First-principles data

Task: estimate the DFT (LDA) result for CdI2-type platinum(IV) selenide (constrained to the PtS2 lattice) (remark: doubtful: it relaxed to a cell whose proportions differ from the given one's by over 8%).
Answer: min. optical phonon freq. at Γ (imag. as negative) 188.9 cm^-1

Q: What does PET-MAD-S 1.6+D3(BJ) (machine-learned potential) give for AlPS4 in P-42c (+1% biaxial strain in the (001) plane)?
A: The min. optical phonon freq. at Γ (imag. as negative) is 64.19 cm^-1.

Q: What does MACE-MPA-0 (machine-learned potential) give for tetragonal KLaRu2O6 in P4/mmm?
A: The min. optical phonon freq. at Γ (imag. as negative) is 40.86 cm^-1.

Q: What does DFT-PBEsol give for Ge3Si in P-6m2 (-3% uniaxial strain along [0001])?
A: The min. optical phonon freq. at Γ (imag. as negative) is 46.76 cm^-1.

Task: estimate the PET-OMat-S (machine-learned potential) result for tetragonal TiTaMo2 in P4/mmm (constrained to the TiTaRu2 lattice).
Answer: min. optical phonon freq. at Γ (imag. as negative) 128.0 cm^-1

Task: estimate the DFT (r2SCAN) result for tetragonal CdHg4S5 in I-4m2.
Answer: min. optical phonon freq. at Γ (imag. as negative) 19.40 cm^-1

Task: estimate the PET-OMat-S (machine-learned potential) result for cubic CuSrH3 in Pm-3m.
Answer: min. optical phonon freq. at Γ (imag. as negative) 101.4 cm^-1

Q: What does PET-OMat-S (machine-learned potential) give for tetrataenite (FeNi) (-2% axial strain in the [110] direction)?
A: The min. optical phonon freq. at Γ (imag. as negative) is 196.2 cm^-1.

Q: What does DFT (r2SCAN) give for trigonal Al2AsSb in P3m1 ((0001) in-plane biaxial strain of -1%)?
A: The min. optical phonon freq. at Γ (imag. as negative) is 36.85 cm^-1.

Task: estimate the PET-MAD-S 1.6 (machine-learned potential) result for HfNb2MoN4 in Cm.
Answer: min. optical phonon freq. at Γ (imag. as negative) 137.9 cm^-1

Task: estimate the SevenNet-l3i5 (machine-learned potential) result for tetragonal Cd4CCl4 in I4/mmm.
Answer: min. optical phonon freq. at Γ (imag. as negative) 42.24 cm^-1

Q: What does DFT-PBE give for cubic PtAg3 in Pm-3m?
A: The min. optical phonon freq. at Γ (imag. as negative) is 109.4 cm^-1.

Q: What does DFT-PBE give for W3MoO12 in P4 (-0.75% biaxial strain in the (001) plane)?
A: The min. optical phonon freq. at Γ (imag. as negative) is -204.0 cm^-1.

Task: estimate the PET-MAD-S 1.6 (machine-learned potential) result for KAgGeF6 in F-43m.
Answer: min. optical phonon freq. at Γ (imag. as negative) -51.17 cm^-1

Task: estimate the DFT-PBEsol result for SiSn in P63mc.
Answer: min. optical phonon freq. at Γ (imag. as negative) 48.23 cm^-1

Q: What does r2SCAN+rVV10 give for rhombohedral diantimony tritelluride in R-3m?
A: The min. optical phonon freq. at Γ (imag. as negative) is 47.73 cm^-1.